{"formula": "rhombohedral LiGeBr3", "sg": "R-3", "xc": "r2SCAN meta-GGA", "optical permittivity ε_opt": 4.54}
{"formula": "cubic LiNbRhAl intermetallic", "sg": "F-43m", "xc": "r2SCAN meta-GGA", "optical permittivity ε_opt": 25.00, "wavenumber of the lowest optical phonon at the Γ point [1/cm]": 210, "highest Γ-point phonon frequency including LO–TO splitting [1/cm]": 460}
{"formula": "triclinic BiBF6", "sg": "P1", "xc": "r2SCAN meta-GGA", "optical permittivity ε_opt": 2.51, "wavenumber of the lowest optical phonon at the Γ point [1/cm]": 72, "highest Γ-point phonon frequency including LO–TO splitting [1/cm]": 1209, "total bandwidth of hyperbolic dispersion [1/cm]": 557, "lowest polar phonon frequency [1/cm]": 72}
{"formula": "rhombohedral SnCs2GeBr6", "sg": "R3m", "xc": "r2SCAN meta-GGA", "optical permittivity ε_opt": 6.20}
{"formula": "trigonal lithium strontium magnesium antimonide Li2SrMgSb2", "sg": "P3m1", "xc": "r2SCAN meta-GGA", "optical permittivity ε_opt": 8.90, "wavenumber of the lowest optical phonon at the Γ point [1/cm]": 74, "highest Γ-point phonon frequency including LO–TO splitting [1/cm]": 370, "average frequency ω_avg of the polar lattice vibrations [1/cm]": 126}
{"formula": "Na2LiF3", "sg": "C2/m", "xc": "r2SCAN meta-GGA", "optical permittivity ε_opt": 1.87, "minimum optical vibrational frequency [1/cm]": 150, "highest Γ-point phonon frequency including LO–TO splitting [1/cm]": 515, "frequency ω for in-phase motion of lithium and its periodic copies [1/cm]": 311}
{"formula": "orthorhombic cesium sodium hafnium fluoride CsNaHfF6", "sg": "Pnma", "xc": "r2SCAN meta-GGA", "optical permittivity ε_opt": 2.08}
{"formula": "cubic K2SiF6", "sg": "Fm-3m", "xc": "r2SCAN meta-GGA", "optical permittivity ε_opt": 1.86, "minimum optical vibrational frequency [1/cm]": 69, "highest Γ-point phonon frequency including LO–TO splitting [1/cm]": 807, "dielectric factor 1/ε∞ − 1/ε0 in the Fröhlich coupling": 0.335}
{"formula": "2H-WSeS", "sg": "P63mc", "xc": "r2SCAN meta-GGA", "optical permittivity ε_opt": 10.61, "wavenumber of the lowest optical phonon at the Γ point [1/cm]": 16, "highest Γ-point phonon frequency including LO–TO splitting [1/cm]": 419, "dielectric factor 1/ε∞ − 1/ε0 in the Fröhlich coupling": 0.0008}
{"formula": "hexagonal BaNdO4B", "sg": "P-6m2", "xc": "r2SCAN meta-GGA", "optical permittivity ε_opt": 3.49, "wavenumber of the lowest optical phonon at the Γ point [1/cm]": 85, "highest Γ-point phonon frequency including LO–TO splitting [1/cm]": 1365, "average frequency ω_avg of the polar lattice vibrations [1/cm]": 96}
{"formula": "trigonal Mg5Li2Ge2Te8", "sg": "P-3m1", "xc": "r2SCAN meta-GGA", "optical permittivity ε_opt": 10.59}
{"formula": "orthorhombic rubidium palladium arsenide Rb2PdAs2", "sg": "Cmcm", "xc": "r2SCAN meta-GGA", "optical permittivity ε_opt": 6.89}
{"formula": "Rb4Sr2Sb2O", "sg": "I4/mmm", "xc": "r2SCAN meta-GGA", "optical permittivity ε_opt": 6.17}
{"formula": "ullmannite-type IrSbS", "xc": "r2SCAN meta-GGA", "optical permittivity ε_opt": 14.60, "wavenumber of the lowest optical phonon at the Γ point [1/cm]": 110, "highest Γ-point phonon frequency including LO–TO splitting [1/cm]": 357, "dielectric factor 1/ε∞ − 1/ε0 in the Fröhlich coupling": 0.0154}
{"formula": "TlCa2SbTe4", "sg": "Cmmm", "xc": "r2SCAN meta-GGA", "optical permittivity ε_opt": 17.09}
{"formula": "cubic NaCs2SbF6", "sg": "Fm-3m", "xc": "r2SCAN meta-GGA", "optical permittivity ε_opt": 2.47, "wavenumber of the lowest optical phonon at the Γ point [1/cm]": 69, "highest Γ-point phonon frequency including LO–TO splitting [1/cm]": 443, "average frequency ω_avg of the polar lattice vibrations [1/cm]": 125}